DFT results

A Ga atom (bonded to 4 O; 3.90 Å from the defect) at an O vacancy holding one H (charge -1; as H on metal; the missing O was bonded to 1 In, 1 Ga and 1 Zn; nearest metals Zn at 1.8 Å, In at 2.4 Å, Ga at 2.8 Å, In at 2.9 Å and Zn at 3.0 Å) in low-density a-InGaZnO₄ model with ρ = 5.53 g·cm⁻³ was studied in HSE06 on r²SCAN geometries (remark: such values missed their lab check; a learned potential made the glass; metals trap two of the electrons, and in HSE06 such forms are almost never as stable as charge +1; includes a lasting rearrangement of the glass), where its ⁷¹Ga quadrupolar coupling constant C_Q equals -21.1 MHz.
Within r2SCAN, an Al–N defect pair (Al(Ge)–N(Ge)) in diamond-cubic Ge (at the measured lattice, charge 0, atom: Ge with 3 Ge at 2.44 to 2.48 Å and 1 Al at 2.51 Å, 2.5 Å from the defect) is found to have a Ge Bader charge q (ground state) of -0.45 e and a change in Ge Bader charge relative to the perfect crystal of -0.45 e.